1. MnP-type ZrTe [Pnma]: mBEEF density of states within about 0.4 eV of the Fermi level 0.455 states/eV per atom
2. Ca5Zn2Al [Fmmm], Al_{Zn} (q = 0), 32-atom cell, from the pure elements: HSE06 (remark: doubtful: it includes the strain energy of another functional's geometry) formation energy 0.12 eV
3. BaLa3, (11-20) slab, about 11 Å thick, with Ca for the outermost Ba: HSE12s work function 2.90 eV
4. AgTlI2 [I4/mcm], Vac_{Tl} (q = 0), 32-atom cell: r²SCAN mean outward shift of the defect site's first shell of neighbours -0.035 Å, largest shift of a host atom 0.286 Å
5. PuTe2 [P4/nmm], Vac_{Pu} (q = 0), 24-atom cell: rVV10 density of states within about 0.4 eV of the Fermi level 1.591 states/eV per atom, spin polarisation near the Fermi level 83.87 %, net spin moment of the cell 34.11 μB, largest spin moment on one atom 4.912 μB
6. Hf2Ti2BiSb [I4mm], Ga_{Sb}, 1 in 5: PBEsol density of states within about 0.4 eV of the Fermi level 0.709 states/eV per atom
7. Sc5In2AlN8 [P2/m], Sc_{In} (q = 0) (site 2 of 2), 32-atom cell, from the pure elements: r²SCAN+D3(BJ)-ATM formation energy -4.58 eV
8. NbV4In [F-43m], neutral Nb-on-In antisite, 24-atom cell: r²SCAN density of states within about 0.4 eV of the Fermi level 1.115 states/eV per atom
9. BaMgO2 [P3_121], Vac_{Ba} (q = 0), 36-atom cell: PBEsol net spin moment of the cell 2 μB, largest spin moment on one atom 0.167 μB
10. GaTe [R-3m], 2D sheet, 2 layers: r²SCAN+D3(BJ) ionization energy 5.06 eV; vs measured: GaTe (C2/m): ionisation energy 4.95 eV
11. CuSn2 [Pnma]: r²SCAN density of states within about 0.4 eV of the Fermi level 0.377 states/eV per atom
12. Pd6Ge2Sb [P-62m]: PET-OMat-S (machine-learned potential) shear modulus (Hill average) 37.39 GPa, Young's modulus (Hill average) 102.9 GPa, elastic constant C11 208.6 GPa, elastic constant C12 134.7 GPa, elastic constant C13 125.2 GPa, elastic constant C33 130.4 GPa
13. Ta5Ru6Ni [Immm]: BEEF-vdW density of states within about 0.4 eV of the Fermi level 0.693 states/eV per atom
14. SrTiO3 [P2_1/m]: WC calculated band gap 4.05 eV; vs measured: SrTiO3 (Pm-3m): band gap 3.2 eV (298 K)
15. La2Ag3InAl4 [P-4m2]: r²SCAN lattice constant a 4.458 Å, lattice constant c 10.98 Å
16. scheelite-type BaMoO4 [I4_1/a], W_{Mo}, 1 in 4: HSE06 lattice constant a 5.630 Å, lattice constant c 12.79 Å, mean distance from the doped site to its 4 nearest neighbours 1.775 Å, change in volume per atom 0.180 %
17. VPd2Ag [P4/mmm]: HSE06 calculated band gap 0.00 eV
18. YFe4Ge2, (100) slab, about 7 Å thick, with Pb for the outermost Ge: r²SCAN net magnetic moment 1.26 μB/atom
19. moganite (SiO2) [C2/c], Yb substituting for Si (site 2 of 2), 1 in 12: r²SCAN+D4 (remark: doubtful: it includes the strain energy of another functional's geometry) substitution energy 3.43 eV
20. alpha-PbO2-type GeO2 [Pbcn], Na substituting for Ge, 1 in 16: HSE06 (remark: doubtful: it includes the strain energy of another functional's geometry) substitution energy 8.13 eV
21. La2PtPd5 [Pbam], Zn_{Pt}, 1 in 4: PBEsol density of states within about 0.4 eV of the Fermi level 0.241 states/eV per atom
22. PbMnBr4 [P2/m], 2D sheet, 1 layer: r²SCAN+rVV10 ionization energy 6.76 eV
23. Li4OBrCl [Cmcm]: vdW-DF3-opt2 calculated band gap 4.83 eV
24. PtCu2Al2 [P3m1], Vac_{Al} (q = 0) (8-fold site), 30-atom cell: r²SCAN+SOC density of states within about 0.4 eV of the Fermi level 0.334 states/eV per atom
25. MoIr3Al2(110) surface [P4/mmm], 6.1 Å film: MACE-MPA-0 (machine-learned potential) surface energy 2.46 J/m2
26. NbCo(10-10) surface [P6_3/mmc], 8.6 Å film: PBEsol density of states within about 0.2 eV of the Fermi level 1.285 states/eV per atom
27. In5GaAl3As9 [P1], far pair: HSE06 calculated widest gap near the Fermi level 1.132 eV, calculated gap between filled and empty levels 1.132 eV, interaction energy of the pair (negative for attraction) -0.022 eV
28. FrLi2As, (010) slab, about 14 Å thick (on the ordered crystal's own axes): PBEsol lattice constant a 4.477 Å, lattice constant b 6.792 Å, mean distance to the nearest neighbour 2.795 Å, height between the outermost atoms 12.76 Å
29. Na3Ca2TaO6(001) surface [Fddd], 14.6 Å film: r²SCAN+rVV10 ionization energy 3.91 eV
30. Pt6Pd2B [Fm-3m], Al_{Pt}, 1 in 24: PBEsol substitution energy -2.24 eV
31. PdNi5 [P-6m2]: r²SCAN net magnetic moment 0.67 μB/atom
32. ZrTi2Nb2N5(110) surface [I4mm], 8.7 Å film: HSE06 work function 2.44 eV